Computed values

With PW6B95-D3(BJ)//ωB97X-D3(BJ), we obtain for the homogeneous gas reaction in which MoH(O)2Cl and AlH3 swap ligands to yield MoH2(O)2 and AlH2Cl (remark: not checked against measurements) a reaction enthalpy at 298 K of -10.6 kJ/mol.
Calculations on the gas-phase silylation ScBr3 + SiHCl3 → Sc(SiCl3)Br2 + HBr with PW6B95-D3(BJ)//ωB97X-D3(BJ) (remark: not checked against measurements; an atom bridges the metal and another atom in the product) yield a reaction enthalpy at 298 K of 141.0 kJ/mol.
With PBE0-D3(BJ)//ωB97X-D3(BJ), we obtain for the protolytic elimination of HBr from W(NH2)Br4 + NH3 to form W(NH2)2Br3 in the gas phase (remark: the same calculation in ωB97M-V missed its lab check on transition metals' reaction enthalpies; strong spin-orbit coupling is left out) a reaction enthalpy at 298 K of 20.2 kJ/mol.
With ωB97M-V//ωB97X-D3(BJ), we obtain for vapor-phase SiCl2 insertion into a bond of IrCl3 producing Ir(SiCl3)Cl2 (remark: this method missed its lab check on transition metals' reaction enthalpies; strong spin-orbit coupling is left out) a reaction enthalpy at 298 K of -314.1 kJ/mol, a Gibbs energy of reaction at 100 °C and 1 bar of -245.5 kJ/mol, a Gibbs energy of reaction at 200 °C and 1 bar of -226.4 kJ/mol, a Gibbs energy of reaction at 300 °C and 1 bar of -207.4 kJ/mol and a Gibbs energy of reaction at 400 °C and 1 bar of -188.4 kJ/mol.
With PW6B95-D3(BJ)//ωB97X-D3(BJ), we obtain for the gas-phase ligand exchange Sc(Me-amd)Cp2 + AlH3 → ScH(Me-amd)Cp + AlH2Cp (Me-amd: N,N'-dimethylacetamidinate) (remark: not checked against measurements) a reaction enthalpy at 298 K of 109.6 kJ/mol.
Calculations on the abstraction SiH2I2(g) + O(g) → SiHI2(g) + OH(g) with r²SCAN-D4//ωB97X-D3(BJ) yield a reaction enthalpy at 298 K of -90.4 kJ/mol.
Calculations on vapor-phase GeH2 insertion into a bond of Al(CH3)2Cl producing Al(GeH2Cl)(CH3)2 with PBE0-D3(BJ)//ωB97X-D3(BJ) (remark: the bond is only partly broken in the product) yield a reaction enthalpy at 298 K of -124.6 kJ/mol.
With PBE0-D3(BJ)//ωB97X-D3(BJ), we obtain for the gas-phase abstraction Ni(Me-amd)2 + CH3 → Ni(CH3NC(CH2)NCH3)(Me-amd) + CH4 (Me-amd: N,N'-dimethylacetamidinate) (remark: the same calculation in ωB97M-V missed its lab check on transition metals' reaction enthalpies) a reaction enthalpy at 298 K of -39.5 kJ/mol.
Calculations on the oxidative addition reaction RhCl(PF3) + HF → RhHClF(PF3) in the gas phase with r²SCAN-D4//ωB97X-D3(BJ) (remark: the same calculation in ωB97M-V missed its lab check on transition metals' reaction enthalpies) yield a reaction enthalpy at 298 K of -83.3 kJ/mol.
With PBE0-D3(BJ)//ωB97X-D3(BJ), we obtain for the protolytic elimination of HF from Pt(CH3O)F5 + CH3OH to form Pt(CH3O)2F4 in the gas phase (remark: the same calculation in ωB97M-V missed its lab check on transition metals' reaction enthalpies; a species has a lower, rearranged form; strong spin-orbit coupling is left out) a reaction enthalpy at 298 K of -114.4 kJ/mol.
Calculations on the gas-phase protolysis SiH3F + H2 → SiH4 + HF with ωB97M-V//ωB97X-D3(BJ) yield a reaction enthalpy at 298 K of 112.7 kJ/mol, a Gibbs energy of reaction at 100 °C and 1 bar of 109.4 kJ/mol, a Gibbs energy of reaction at 200 °C and 1 bar of 108.6 kJ/mol, a Gibbs energy of reaction at 300 °C and 1 bar of 108.0 kJ/mol and a Gibbs energy of reaction at 400 °C and 1 bar of 107.6 kJ/mol.
Calculations on the gas-phase oxidative addition CoCp(CO) + GeH4 → CoH(GeH3)Cp(CO) with PBE0-D3(BJ)//ωB97X-D3(BJ) (remark: the same calculation in ωB97M-V missed its lab check on transition metals' reaction enthalpies) yield a reaction enthalpy at 298 K of -66.1 kJ/mol.